{"formula": "In2Co4SrGe4", "sg": "I-42m", "xc": "r2SCAN", "electron mass (in the ab plane) [m_e]": 1.7, "electron mass (along c) [m_e]": 3.4}
{"formula": "GaInAg2S4", "sg": "I-4", "xc": "r2SCAN", "electron mass (in the ab plane) [m_e]": 0.18, "electron mass (along c) [m_e]": 0.16}
{"formula": "PdK2P2S6", "sg": "Pnma", "xc": "r²SCAN+rVV10", "electron mass (along a) [m_e]": 2.7, "electron mass (along b) [m_e]": 3.0, "electron mass (along c) [m_e]": 6.9}
{"formula": "CrInMgO4", "sg": "P4_122", "xc": "r²SCAN+U", "electron mass (in the ab plane) [m_e]": 0.41, "electron mass (along c) [m_e]": 0.40}
{"formula": "PrH2Br", "sg": "R-3m", "xc": "r²SCAN+rVV10", "electron mass (in the ab plane) [m_e]": 0.72, "electron mass (along c) [m_e]": 1.4}
{"formula": "Sr2(HF2)(PF6)F2", "sg": "P-1", "xc": "r2SCAN", "electron mass (at 17° from [1−1−1]) [m_e]": 0.60, "electron mass (at 14° from [1−11]) [m_e]": 0.62, "electron mass (at 25° from [110]) [m_e]": 0.67}
{"formula": "Rb2TeCl2F4", "sg": "I4/mmm", "xc": "r²SCAN+rVV10", "electron mass (along c) [m_e]": 0.47}
{"formula": "PdTlK2F6", "sg": "C2/m", "xc": "r2SCAN", "electron mass (along c) [m_e]": 1.1, "electron mass (along b) [m_e]": 2.7}